Task: estimate the PBE0-D3(BJ)/SMD//B3LYP-D4 with no outer waters result for the aqueous conversion of [Zr(C4H5NO4)(OH)2(H2O)2] (distorted pentagonal bipyramidal, singlet, ligand bound by 1 amine N and 2 carboxyl O) to [Zr(C4H6NO4)(OH)3(H2O)2] (octahedral, singlet, ligand bound by 1 carboxyl O, protonated at amine N) (balanced by liquid water; ligand, in any protonation state: L-aspartate) (remark: not checked against measurements).
Answer: standard Gibbs energy difference (products − reactants) at 25 °C 11.5 kJ/mol

Q: What does LAK on r2SCAN geometries give for In₂O₃ in the Ia-3 structure with 3.12% substitution of In by Bi (9.5×10²⁰ cm⁻³) (r2SCAN cell dimensions of the dopant-free crystal, periodic neutral dopants on 6-coordinate sites with O ligands, local point group -3, spin-orbit effects excluded) (remark: not checked against measurements; another form is close in energy, and other methods may prefer it)?
A: The change in energy with doping of the lowest level arising from valence band edge splitting is -0.044 eV, the spectral weight of the lowest VBM-derived level is 48 %, the shift of the second-lowest VBM sublevel (doped − undoped) is -0.003 eV and the Bloch spectral weight of the second level of the split VBM in order of increasing energy is 49 %.

Task: estimate the HSE06 ΔSCF result for an O atom (bonded to 1 Ga at 1.96 Å, 1 Hf at 2.02 Å and 2 Zn at 2.11 to 2.14 Å; 5.0 Å from the defect's centre; 0.3 Å into the amorphous InGa3Zn2O8 from the interface) at an O vacancy (charge +2; 1.1 Å into the amorphous HfO2 from the interface) in a stack of a-HfO₂ on a-InGa₃Zn₂O₈ (remark: atoms' shifts narrowly missed their lab check; one small model of the interface; includes a wider rearrangement of the stack).
Answer: change in the same atom's O 1s binding energy on introducing the defect 1.65 eV

Task: estimate the RPBE on r2SCAN+rVV10 geometries result for t-PbZr₀.₅Ti₀.₅O₃(001) (space group P4mm) between Ir-terminated IrAl(001) electrodes in short circuit (17 cation planes thick, ending in PbO, ordered alloy, CsCl-type IrAl strained to fit the film, abrupt single-domain model) (remark: the same calculation in HSE06 missed its lab check; the electrode is strained by up to 5.7%).
Answer: electron SBH at the interface on the tail side of the polarization vector 1.03 eV, φBn at the interface where P points from the film into the electrode 1.10 eV, hole barrier Φh at the interface with negative bound polarization charge 1.45 eV and hole barrier height for polarization directed toward the interface 1.39 eV

Q: What does r2SCAN+rVV10 give for a slab of hexagonal wurtzite Al₀.₈₆B₀.₁₄N(0001) in contact on both sides with the (0001) surface of short-circuited ruthenium electrodes (8 cation planes, ordered zigzag-chain alloy, hcp Ru strained to match the film, single-domain, plane count beginning at the interface the polarization points away from) (remark: not checked against measurements; an interface reacted)?
A: The mean Bader charge per cation in cation plane 7 is 2.36 e and the mean Bader charge per cation in cation plane 8 is 2.24 e.

Q: What does PBEsol on HSE06 geometries give for a substitutional Pd impurity at the Ga site in α-gallium nitride (charge 0, spin 3/2, about C3v symmetry, nucleus: Ga with 4 N at 1.95 to 1.96 Å, 5.18 Å from the atom with the most spin)?
A: The nuclear quadrupole coupling constant (NQCC) of gallium-69 is 3.14 MHz and the Voronoi spin population of the atom is 0.001 electrons.

Q: What does r2SCAN molecular dynamics give for the recoil ejection of Br from the surface of (110)-oriented molybdenum with 3.6 × 10¹⁴ bromine atoms/cm² added to its bare surface (4.458 eV Br recoil perpendicular to and away from the surface, outermost site, 3 Br–Mo surface bonds, cell area 0.84 nm², 0 K, one run)?
A: The kinetic energy of the bromine atom's motion normal to the surface at 16.5 fs into the trajectory is 3.84 eV, the kinetic energy of the bromine atom's motion normal to the surface at 35.34 fs into the trajectory is 2.85 eV, the kinetic energy of the bromine atom's motion normal to the surface at 53.53 fs into the trajectory is 2.12 eV, the kinetic energy of the bromine atom's motion normal to the surface at 79.4 fs into the trajectory is 1.44 eV, the kinetic energy of the bromine atom's motion normal to the surface at 110.61 fs into the trajectory is 1.02 eV and the kinetic energy of the bromine atom's motion normal to the surface at 140.23 fs into the trajectory is 0.81 eV.

Q: What does RPBE//rev-vdW-DF2 give for the reaction of adsorbed Al(CH₃) with adsorbed H to form adsorbed Al and adsorbed CH₄ on Al-terminated NiAl(100)?
A: The Ea relative to separately adsorbed reactants is 1.97 eV.

Q: What does LAK on r2SCAN geometries give for AlAs (space group F-43m) doped with 3.4×10²⁰ cm⁻³ Mg occupying 1.56% of the Al sublattice (periodic charge-neutral doping, pristine r2SCAN lattice constants, SOC not included) (remark: not checked against measurements)?
A: The change in energy with doping of the lowest level arising from valence band edge splitting is -0.263 eV, the spectral weight of the lowest VBM-derived level is 10 %, the shift of the second-lowest VBM sublevel (doped − undoped) is 0.060 eV and the Bloch spectral weight of the second level of the split VBM in order of increasing energy is 89 %.

Task: estimate the r²SCAN result for a substitutional Au impurity at the Ga site in beta-gallium(III) oxide (Ga site with 6 O ligands, mean bond length 2.00 Å, net spin moment 1 μB when the charge is -1 and 0 μB when it is -2) (remark: it has rearranged away from the named sites; one vibration describes it poorly; the host also self-traps holes; such values missed their lab check).
Answer: spectral width of the emission at T = 0 K (h⁺ capture, initial q = -2) 0.39 eV

Task: estimate the ωB97M-V/C-PCM//B3LYP-D4 result for the aqueous cleavage of the Si-C bond of SiF3-C≡CH (a cluster model of a low-k film, as made or after a plasma) by OH⁻ (microsolvated by 3 extra waters, 1 mol/L etchant, associative route) (remark: this method missed its lab check; the change with temperature is unreliable).
Answer: log10 of the per-bond transition state theory rate in s⁻¹ at 80 °C in 1 M etchant 0.5

Q: What does harmonic transition-state theory on rev-vdW-DF2 give for the reaction Pt(CH3)2(cod)* + O* → Pt(cyclo[CH2CH2CHCHCH2CHCHCH])(CH3)2* + OH* on Pt(111) (cod: 1,5-cyclooctadiene) (remark: this method missed its lab check on barriers; an adsorbate's ring lies on the surface, and has nearly left its metal)?
A: The common logarithm of the rate constant of the back reaction in s⁻¹ per site, at 300 °C and unit coverages is 1.0.

Q: What does rev-vdW-DF2 give for the band of the C-H stretch of CH bonded to two C and Ru (4 modes per cell) at the reacting site after the step Si-H* + Ru(EtCp)(dmpd) → Si-Ru(EtCp)* + Hdmpd (dmpd = 2,4-dimethylpentadienyl) on dimerized Si(100) slab (2×1 reconstruction, one terminal H per dimer atom) (cell area 1.2 nm²) (remark: the product may have lower forms)?
A: The d_avg of the bonds involved in the stretching mode is 1.089 Å.

Q: What does r2SCAN on r2SCAN+rVV10 geometries give for a surface Hf atom (bonded to 6 O, and to N of the adsorbate; 1.8 Å below the adsorbate-free surface's top heavy atom; one of 2 alike) beside the adsorbed product of the step O-Zr(NMe2)3* + H2O → O-Zr(NMe2)2(OH)* + HNMe2 (earlier: Zr(NMe2)4 binds at O-H and loses NMe2 as HNMe2) on hydroxylated monoclinic HfO₂ (1̄11) facet with 2.3 terminal OH and 2.3 μ-OH groups per nm² (coverage = 0.76/nm2) (remark: the product may have lower forms)?
A: The ground-state Bader charge of Hf is 2.64 e, the atoms-in-molecules (AIM) charge on Hf with the core vacancy present and its charge counted is 2.76 e and the spread of the Hf 4f7/2 initial-state shifts across like atoms (highest minus lowest) is 0.06 eV.

Q: What does GGA-PBEsol give for a single W adatom on two layers of pseudomorphic Ru on Rh(111) (remark: the added element's arrangement is assumed)?
A: The nearest-neighbour distance to Ru at the preferred adsorption site is 2.34 Å, the adatom height at the lowest-energy site, relative to the outermost atom of the clean surface is 1.73 Å, the Bader charge at the most stable site is 0.46 e, the absolute Hirshfeld spin moment of the adatom at its most stable site is 0.00 μB and the ΔE(hcp − fcc) is -0.556 eV.

Q: What does TASK on r2SCAN+rVV10 geometries give for 2H-MoS₂ (space group P63/mmc) with Cl replacing 1% of the S atoms (3.7×10²⁰ cm⁻³) (bulk layered material, dopants in the neutral charge state, periodically repeated, pristine-host r2SCAN+rVV10 cell, Cs (m) point symmetry at the dopant site, without SOC) (remark: not checked against measurements; another form is close in energy, and other methods may prefer it)?
A: The calculated eigenvalue gap between occupied and empty bands of the doped system on the k-mesh used is 0.359 eV.

Task: estimate the G0W0@ωB97X-D3(BJ)//ωB97X-D3(BJ) result for gaseous SnCl3(OEt) (name: trichloro(ethoxo)tin) (remark: not checked against measurements).
Answer: ionization energy of occupied level 2, counted from the highest, degenerate levels grouped 11.5 eV, ionization energy of occupied level 3, counted from the highest, degenerate levels grouped 12.2 eV, ionization energy of occupied level 4, counted from the highest, degenerate levels grouped 12.6 eV, ionization energy of occupied level 5, counted from the highest, degenerate levels grouped 12.8 eV, ionization energy of occupied level 6, counted from the highest, degenerate levels grouped 13.8 eV and ionization energy of occupied level 7, counted from the highest, degenerate levels grouped 14.1 eV

Q: What does HSE06 on r2SCAN geometries give for an O atom (bonded to 3 In; 2.81 Å from the defect) at interstitial H (charge +1; as a hydroxyl; nearest metals Ga at 2.5 Å, In at 2.7 Å, In at 2.7 Å, Ga at 2.8 Å and In at 3.1 Å) in a-InGaO (In:Ga = 1:1) (remark: such values missed their lab check; a learned potential made the glass)?
A: The ¹⁷O quadrupole coupling constant (C_Q) is 5.68 MHz.

Task: estimate the r²SCAN result for a Ga atom (bonded to 3 O and 1 H; to 4 O without the defect; 1.68 Å from the defect) at an O vacancy holding two H (charge 0; as two H on metals; the missing O was bonded to 2 Ga and 1 Zn; nearest metals Ga at 1.8 Å, Ga at 1.9 Å, Zn at 2.5 Å, Ga at 2.6 Å and Zn at 3.2 Å) in non-crystalline In–Ga–Zn oxide with [In]:[Ga]:[Zn] = 1:3:6 (remark: not checked against measurements; a learned potential made the glass; with the core hole its sign may differ).
Answer: initial-state Ga 1s core-level binding energy shift relative to the Ga average in the defect-free film 0.75 eV and Ga 1s BE shift (initial state only, same atom, defective minus pristine) 0.68 eV

Task: estimate the harmonic transition-state theory on rev-vdW-DF2 result for the decomposition of HCHO* to CH₂* + O* over Ir(111) in the presence of coadsorbed cyclopentadienyl (Cp) at 1.9 nm⁻² (surface cell area 1.61 nm²) (remark: this method missed its lab check on clean surfaces' barriers; an adsorbed state may be short-lived; the layer has a lower arrangement that the search missed).
Answer: common logarithm of the rate constant of the back reaction in s⁻¹ per site, at 300 °C and unit coverages 2.8

Task: estimate the RPBE//rev-vdW-DF2 result for Ni(CO)₄ on Ni-terminated δ-Ni₂Si(100) (b < a < c setting) with 7.6 H nm⁻² preadsorbed (surface cell area 1.05 nm²) (remark: the same calculation in rev-vdW-DF2 missed its lab check on clean surfaces; the layer rearranges into a higher form than its reference, and a lower one may exist; an adsorbed state may be short-lived; it may split as it lands).
Answer: adsorption energy E_ads (negative = bound) -0.70 eV and E_ads − E_ads(clean surface), positive if weaker 0.29 eV

Q: What does r2SCAN+rVV10 give for the band of the rock of CH2 bonded to O and Ru (mixed with the twist of CH2 bonded to O and Ru; one mode per cell) at the reacting site after the step OMe* → H2C=O* + H* (earlier: OMe is adsorbed alone) on bare Ru(0001) (1.0 nm² cell) (remark: not checked against measurements; the product may have lower forms)?
A: The IIR per cell (E ⊥ surface) is 0.0 km/mol.

Task: estimate the r²SCAN result for a Zn atom (bonded to 5 O; 3.55 Å from the defect) at an O vacancy holding one H (charge +1; as H on metal; the missing O was bonded to 2 In and 2 Zn; nearest metals Zn at 1.9 Å, In at 2.1 Å, In at 2.2 Å, Zn at 2.7 Å and Zn at 3.4 Å) in a-InZnO (In:Zn = 1:2) (remark: such values missed their lab check; a learned potential made the glass; includes a lasting rearrangement of the glass).
Answer: ⁶⁷Zn NMR quadrupolar coupling parameter C_Q 27.5 MHz and quadrupolar asymmetry parameter ηQ 0.45

Task: estimate the r2SCAN+rVV10 result for one Ne atom in amorphous GeSe2 (at one cell's lowest site, centred 3.64 Å from the nearest atom of the undisturbed glass, closest contact Ne to Se 3.65 Å, at rest) (remark: a learned potential made the glass).
Answer: highest harmonic frequency from the guest-only partial Hessian 50 cm⁻¹ and harmonic wavenumber ν̃ of the 2nd highest guest mode in a rigid glass matrix 40 cm⁻¹

Q: What does HSE06 ΔSCF give for an O atom (bonded to 2 Al at 1.71 to 2.11 Å and 1 Ga at 1.85 Å; 1.5 Å from the defect's centre; 0.9 Å into the amorphous Al2O3 from the interface) at an O vacancy (charge +2; at the interface) in a stack of Al₂O₃ on In₀.₅Ga₀.₅As(001) with cation termination (remark: atoms' shifts narrowly missed their lab check; one small model of the interface; the alloy is an ordered stand-in)?
A: The change in the same atom's O 1s binding energy on introducing the defect is 0.66 eV.

Q: What does r²SCAN give for C diffusion along the coincidence interface of Ir(111) with bcc Ta(110) (coincidence lattice with 6:5 surface cells, θ = 19.5°, ε(Ta) = 0.8%, -1.3%) (remark: this method missed its lab check; an idealized interface; the defect probably lies lower away from the interface; a lower state lies just beyond the searched zone)?
A: The energy of C in the interstitial position above its ground-state configuration there is 0.00 eV.

Task: estimate the r²SCAN result for an O atom (bonded to 2 Ga and 1 Zn; 3.30 Å from the defect) at interstitial H (charge -1; as a hydroxyl; nearest metals Ga at 2.4 Å, Ga at 2.6 Å, Zn at 2.7 Å, Ga at 3.0 Å and Ga at 3.2 Å) in a-GaZnO (Ga:Zn = 5:1) (remark: such values missed their lab check; a learned potential made the glass; metals trap two of the electrons; includes a lasting rearrangement of the glass).
Answer: ¹⁷O quadrupole coupling constant (C_Q) 5.37 MHz and quadrupolar asymmetry parameter ηQ 0.22

Task: estimate the r2SCAN+rVV10//rev-vdW-DF2 result for H transfer from adsorbed CH₂CNH to the Ni/Si-terminated NiSi(010) surface (unit cell with b < a < c) to give CH₂CN* and H* (remark: not checked against measurements).
Answer: surface reaction energy ΔE, each adsorbate in its own cell 0.33 eV

Task: estimate the r2SCAN+rVV10 result for a short-circuited Mo(110)/ZrO₂(001)/Mo(110) capacitor with a polar Pca2_1 film (8 cation planes thick, bcc Mo strained to fit the film, abrupt single-domain model, polarization counted from cubic fluorite, with 1/2 O added and 1/2 H added for each outermost cation at its top interface, polarized away from the top interface, planes counted from the interface that the polarization points away from) (remark: not checked against measurements).
Answer: g(EF) for cation layer 7 0.0079 per eV per cation and g(EF) for cation layer 8 0.15 per eV per cation

Q: What does r2SCAN+rVV10 give for a gain peak (mostly the O-H stretch of hydrogen-bonded OH bonded to Si) in the infrared difference spectrum (after less before, reacting groups only, field normal to the surface, 20 cm-1 line width) of the step O-HfCl3* + iPrOH → O-HfCl2(OiPr)* + HCl (earlier: HfCl4 binds at O-H and loses Cl as HCl) on SiO₂(101) (α-cristobalite, 4.9 single silanols/nm²) (cell area 1.6 nm²) (remark: such values missed their lab check in r2SCAN+rVV10; the product may have lower forms)?
A: The harmonic normal-mode frequency is 3565 cm⁻¹.

Task: estimate the optB88-vdW on rev-vdW-DF2 geometries result for an ordered monolayer of the phosphonic acid C11H26NO3P (R-PO(OH)2 → RPO3H* + ½ H2, R = 11-aminoundecyl) on bare Al(111) substrate (4.84 molecules/nm², 1 per cell) (remark: this kind of calculation missed its lab check; such changes were mostly too negative; noisy by about 0.05 eV; a thicker slab binds a little more weakly).
Answer: ΔWF upon coating -2.16 eV

Q: What does r2SCAN+rVV10 give for a surface Al atom (bonded to 5 O; 1.5 Å below the adsorbate-free surface's top heavy atom) beside the adsorbed product of the step BCl3 → BCl2* + Cl* on clean α-Al₂O₃(0001) (coverage = 0.73/nm2) (remark: the product may have lower forms)?
A: The minimum bond distance r_min(Al–O) is 1.79 Å and the maximum Al–O bond length is 1.89 Å.